DFT results

In2O3 (indium(III) oxide) (Cmc21), under biaxial strain of +3% in the (001) plane, other dimensions fixed | r2SCAN | E_strained − E_unstrained: 13.64 meV/atom | average in-plane stress (σxx + σyy)/2 (tensile > 0): 3.728 GPa
AsGa4P2Sb (P3m1), +3% (0001) biaxial strain | r2SCAN | E_strained − E_unstrained: 19.80 meV/atom | average in-plane stress (σxx + σyy)/2 (tensile > 0): 4.488 GPa
NiO (Fm-3m), +1.6% biaxial strain in the (001) plane, other dimensions held | SevenNet-0 (machine-learned potential) (remark: not the ground state) | E_strained − E_unstrained: 4.862 meV/atom | average in-plane stress (σxx + σyy)/2 (tensile > 0): 5.144 GPa
rock-salt quicklime, -2.4% axial strain in the [110] direction | rigid-ion Morse (force field) | E_strained − E_unstrained: 3.508 meV/atom | uniaxial stress (+ tensile, − compressive): -3.436 GPa
Pb2CdBr6 (P-31m), -1.5% uniaxial strain along [11-20] | r2SCAN+rVV10 | E_strained − E_unstrained: 0.657 meV/atom | uniaxial stress (+ tensile, − compressive): -0.376 GPa
Y2TaCo2 intermetallic (Immm), +1.5% (001) biaxial strain | SevenNet-0 (machine-learned potential) | E_strained − E_unstrained: 2.617 meV/atom | average in-plane stress (σxx + σyy)/2 (tensile > 0): 1.064 GPa
magnesium gold indium sulfide Mg2AuInS4 (I-42m), under biaxial strain of +3% in the (001) plane, other dimensions fixed | r2SCAN | E_strained − E_unstrained: 16.56 meV/atom | average in-plane stress (σxx + σyy)/2 (tensile > 0): 3.625 GPa
Y2C electride (R-3m), -0.75% biaxial strain in the (10-10) plane | SevenNet-l3i5 (machine-learned potential) | E_strained − E_unstrained: 1.049 meV/atom | average in-plane stress (σxx + σyy)/2 (tensile > 0): -0.981 GPa
GePt4Si2SnZr4 (Pm), -1.2% axial strain in the [001] direction | PET-OMAD-S (machine-learned potential) | E_strained − E_unstrained: 1.428 meV/atom | uniaxial stress (+ tensile, − compressive): -1.982 GPa
calcium antimonide CaSb (P63/mmc), +4.5% (0001) biaxial strain | PBEsol (remark: doubtful: the k-mesh, or the interpolation on it, may be too coarse) | E_strained − E_unstrained: 31.72 meV/atom | average in-plane stress (σxx + σyy)/2 (tensile > 0): 3.151 GPa
Be3S4Te2Zn3 (P3m1), -0.75% (0001) biaxial strain | PBEsol | E_strained − E_unstrained: 1.210 meV/atom | average in-plane stress (σxx + σyy)/2 (tensile > 0): -1.234 GPa
PtAgCuAl (Pmmm), +1.6% biaxial strain in the (001) plane | EAM (force field) (remark: doubtful: it relaxed to a cell whose proportions differ from the given one's by over 8%) | E_strained − E_unstrained: 3.183 meV/atom | average in-plane stress (σxx + σyy)/2 (tensile > 0): 2.083 GPa
CuZr intermetallic (Cm), -1.5% axial strain in the [001] direction | SevenNet-l3i5 (machine-learned potential) | E_strained − E_unstrained: 0.494 meV/atom | uniaxial stress (+ tensile, − compressive): -0.586 GPa
Nb (Im-3m), +1.8% shear strain between [110] and [001] | PET-OMat-S (machine-learned potential) | E_strained − E_unstrained: -0.132 meV/atom | shearing stress (τ): -0.128 GPa
titanium oxide Ti6O (P-31c), -1% (0001) biaxial strain | GFN1-xTB (tight binding) | E_strained − E_unstrained: 2.026 meV/atom | average in-plane stress (σxx + σyy)/2 (tensile > 0): -2.749 GPa
ZnCl2 (zinc chloride), 2D sheet, biaxial strain ε∥ = -0.75% | LDA | E_strained − E_unstrained: 0.834 meV/atom | avg. in-plane σ2D (tension > 0): -0.523 N/m